{"compound": "hydroxylated anatase TiO2(001) with a terminal OH coverage of 4.7 per nm², in which 4.7 OH per nm² have been replaced by Cl", "system": "cell area 1.28 nm²", "method": "r2SCAN+rVV10", "remark": "from a provisional projection", "mean ICOHP of the intact back bonds to O before the modification (surface Ti bonded to 1 Cl of the added atoms) [eV]": -4.51, "mean ICOHP of the intact back bonds to O after the modification (surface Ti bonded to 1 Cl of the added atoms) [eV]": -4.51}